First-principles data

* GeSiB5 (Cm): r2SCAN meta-GGA ρ 3.41 g cm⁻³, E_compound − E_competing phases 34 meV per atom, E_coh per atom 5.62 eV per atom
* Gd2IrTe (P2_1/m): r2SCAN+rVV10 volume per atom 26.3 Å³/atom
* AcCdSbSe (Pmmn): r2SCAN+rVV10 net spin moment 0.00 μB per atom
* NaZrPd6 (P4/mmm), He interstitial (He_i): r2SCAN meta-GGA He–host binding energy for a single guest atom -2.04 eV, change in cell volume induced by one extra helium atom 9.5 Å^3, Δμ_tot of the cell upon incorporation of a single He atom 0.00 μ_B
* BaAg5Al7 (Imm2): r2SCAN meta-GGA G 47 GPa, E 117 GPa
* Mo5N9 (P-6m2): r2SCAN meta-GGA net spin moment 0.00 μB per atom
* K7AgCrV8Te7O48 (P3): r2SCAN meta-GGA volume per atom 14.5 Å³/atom
* La8Ni7TcN24 (Pm): a learned potential, on a structure that the potential relaxed and DFT didn't V_MLIP (MLIP-relaxed geometry, not DFT-relaxed) 16.08 Å³/atom, E_f (MLIP energy and geometry, not DFT-relaxed) -0.406 eV per atom, MLIP energy above competing phases (MLIP-relaxed structure, no DFT relaxation) 219 meV per atom
* LuAgS2 (Pnma): HSE06 hybrid DFT calculated energy band gap 3.03 eV
* Yb6Cu22Al (Fm-3m): r2SCAN meta-GGA bulk modulus B_0 96 GPa
* lithium permanganate (Cmcm): r2SCAN+rVV10 bulk modulus B_0 38 GPa
* Y3Zr3CoSn2 (P-62m): r2SCAN meta-GGA largest atom-resolved magnetic moment 1.11 μ_B, volume magnetization μ_0M 0.20 T, Fermi-level spin polarization magnitude 25 %